First-principles data

According to r²SCAN, trigonal InAgTl2Sb2Te2Se4(0001) surface (No. 164) (remark: may be polar) has a surface energy of 0.41 J/m2. At the r²SCAN level, orthorhombic HfCa2O4(101) surface (No. 55) shows a surface energy of 1.25 J/m2. At the GGA-PBEsol level, the (10-10) surface of Sc2AsTe (P63/mmc) shows a surface energy of 0.87 J/m2. At the r2SCAN+rVV10 level, hexagonal ordered W0.5Mo0.5Se2(10-14) surface (No. 187) (remark: may be polar) shows a surface energy of 1.18 J/m2. At the r2SCAN+rVV10 level, tetragonal Sn2KBr5(100) surface (No. 140) shows a surface energy of 0.25 J/m2. At the r²SCAN level, rhombohedral Sn3Co4Ge3Te6(10-11) surface (No. 148) (NM calculation) shows a surface energy of 0.69 J/m2. According to r²SCAN, orthorhombic Ti2CdO5(010) surface (No. 63) has a surface energy of 0.93 J/m2. According to r²SCAN, hexagonal TiMg2B6(0001) surface (No. 191) has a surface energy of 1.95 J/m2. According to r²SCAN, tetragonal AlInZnGeN4(102) surface (No. 82) has a surface energy of 2.00 J/m2. According to r2SCAN+rVV10, the (10-1) surface of Sn2TeSe (P21/c) has a surface energy of 0.33 J/m2. According to r2SCAN+U, the (01-12) surface of LuCu6Ta7O22 (R-3) has a surface energy of 1.18 J/m2. At the r2SCAN+rVV10 level, the (101) surface of MgBe4Se5 (P21) shows a surface energy of 0.60 J/m2.